Simulation summary

DFT-HSE06 predicts that the (1 0 0) facet of BaSSe2 in #113 (14.1 Å film) has a mean distance to the closest neighbouring atom of 2.483 Å, a film thickness (nucleus to nucleus) of 13.56 Å and a shortest interatomic contact of 2.205 Å.
DFT-r2SCAN gives Al3CuTi2 in #156 an a of 2.837 Å and a unit-cell edge length c of 13.28 Å.
DFT-PBEsol gives ZnAlAsS in R3m (remark: without LO-TO splitting) an ω_max(Γ) of 406 cm^-1.
HISS predicts that neutral V_Ti (next to 8 Al and 4 Ti) in Al10Nb3Ti3 in #65 (32-atom cell) has a DOS within ~0.4 eV of E_F of 0.353 states/eV per atom.
SevenNet-0 (machine-learned potential) predicts that I_Se (site 2 of 4) in Pb7Se4Te3 in #8 (1 in 12) has a substitution energy E_sub of -0.15 eV.
DFT-r2SCAN gives the (110) surface of Fe3Co2Ni in P4mm (6.9 Å film) a net spin moment of 2.15 μB per atom.
MACE-MPA-0+D3(BJ) (machine-learned potential) gives SiGeS4 in I41/a a G_H of 12.96 GPa, a Young's modulus E in the Hill approximation of 32.69 GPa, a highest zone-center phonon frequency of the computed cell of 531.2 cm^-1, an energy relative to the composition-weighted average of GeS2 and SiS2 in their P42/nmc forms of -10.78 meV atom⁻¹ and a VRH Poisson's ratio of 0.261.
AM05 predicts that neutral V_S in Co2FeS4 in #141 (28-atom cell) has a DOS within ~0.4 eV of E_F of 0.828 states/eV per atom, a spin polarisation in the vicinity of the Fermi level of -24.55 %, a cell spin magnetic moment of 9.783 μ_B and a largest local spin magnetic moment μ_spin of 2.897 μ_B.